{"compound": "gaseous SiH2(py)", "system": "name: dihydrido(pyridine)silicon", "method": "ωB97X-D3(BJ)", "silicon–hydrogen distance (centre to ligand) [Å]": 1.523, "internuclear separation R(Si–N) [Å]": 1.971, "θ(H–Si–H) [deg]": 95, "θ(H–Si–N) [deg]": 90}